Computed values

formula; symmetry; system; measured; method; remark; result
LaNi4Si; Cmmm; neutral Si vacancy, 36-atom cell; -; r2SCAN; -; "mean outward shift of the defect site's first shell of neighbours 0.032 Å; largest shift of a host atom 0.129 Å"
VMo4Sn; Cmmm, no. 65; -; -; AM05; doubtful: it includes the strain energy of another functional's geometry; energy of mixing from Mo5Sn and V5Sn in the Cmmm structure -27.97 meV/atom
KGeF2Cl; P2_1/m, no. 11; (010) facet, 8.8 Å thick film; -; vdW-DF-C09; -; electron affinity 2.4 eV
Ti6TaSiC4; P-6m2; Sc substituting for Ta, 1 in 4; -; MS-B86bl; doubtful: it includes the strain energy of another functional's geometry; substitution energy -0.1 eV
CdAt2; R-3m, no. 166; 2D form, 3 layers thick; -; PBEsol+D3; -; ionization potential 5.7 eV
AgSbSe; Pnma, no. 62; (010) facet, 6.4 Å thick film; -; HISS+SOC; -; electron affinity 4.0 eV
ScAu3; Pmmn; (001) surface, 14.9 Å film; -; LDA; doubtful: it includes the strain energy of another functional's geometry; surface energy 1.4 J/m²
LaAu6; C2/c, no. 15; (100) facet, 7.7 Å thick film; -; r2SCAN; -; "mean distance to the nearest neighbour 2.760 Å; distance between the film's outermost nuclei 6.619 Å; shortest distance between two atoms 2.655 Å"
TlAlMo2O8; P-3m1; neutral Mo vacancy, 36-atom cell; -; GW (G₀W₀@r²SCAN); -; "computed widest gap near the Fermi level 2.930 eV; computed gap between filled and empty levels 2.930 eV"
Ru4RhPt3; P4mm, no. 99; -; -; r2SCAN; -; volume 14 Å³ per atom
Ba2Ag3ZnAl4; P-4m2, no. 115; Ba_i^×, 30-atom host supercell, chemical potentials taken from the elemental phases; -; r2SCAN; -; defect formation energy 2.0 eV
rock-salt InAs; Fm-3m; -; InAs (F-43m): formation enthalpy -58.6 kJ/mol (298 K); r²SCAN+SOC; doubtful: it includes the strain energy of another functional's geometry; energy of formation -0.2 eV per atom
MgMo3S4; P-1, no. 2; -; -; GW (G₀W₀@r²SCAN); -; "computed widest gap near the Fermi level 1.690 eV; computed gap between filled and empty levels 1.690 eV"
MnFe2ZnN; P4/mmm, no. 123; V_N^×, 30-atom host supercell, chemical potentials taken from the elemental phases; -; PBEsol; -; defect formation energy 1.7 eV
V2Ru; P-3m1, no. 164; (10-10) facet, 10.7 Å thick film; -; r²SCAN+D3(BJ); -; surface energy 3.5 J/m²
Ca3YHf2As6; C2/m, no. 12; (010) facet, 17.8 Å thick film; -; r2SCAN; -; "mean distance to the nearest neighbour 2.744 Å; distance between the film's outermost nuclei 16.58 Å; shortest distance between two atoms 2.553 Å"
Fe2ZnAl; I4/mmm, no. 139; V_Fe^×, 36-atom host supercell; -; r2SCAN; -; "mean outward shift of the defect site's first shell of neighbours -0.011 Å; largest shift of a host atom 0.052 Å"
BiSb3S2Te4; Pm, no. 6; 2D form, 1-layer slab; -; HSEsol; -; computed band gap 1.2 eV
AgInGeO4; I-4, no. 82; (100) facet, 8.1 Å thick film; -; SOGGA; -; computed band gap 1.0 eV
TiRhPtAu; I-4m2, no. 119; (100) facet, 11.9 Å thick film; -; r²SCAN+SOC; -; density of states within about 0.2 eV of the Fermi level 0.636 states/eV per atom
MoGaO3; C2/c; (001) surface, 7.8 Å film; -; r²SCAN+D3(BJ)-ATM; "not the ground state; doubtful: the run may have ended in a false, metastable or unconverged electronic or spin state"; net moment 0.4 μB per atom
Au3Sn2Sb; C2/c; -; -; r²SCAN+D3(BJ)-ATM; doubtful: it includes the strain energy of another functional's geometry; energy of formation 0.0 eV per atom
TiMo; Pmmn, no. 59; (100) facet, 11.1 Å thick film; -; HISS; doubtful: it includes the strain energy of another functional's geometry; surface energy 2.6 J/m²
IrCu; -; (100)-oriented film, ~11 Å slab cut parallel to {111} of the cubic parent structure, with Ag occupying the outermost Cu sites; -; PBEsol; -; "mean distance to the nearest neighbour 2.564 Å; height between the outermost atoms 9.437 Å; distance from a replaced site to the nearest atom of the rest of the film 2.672 Å"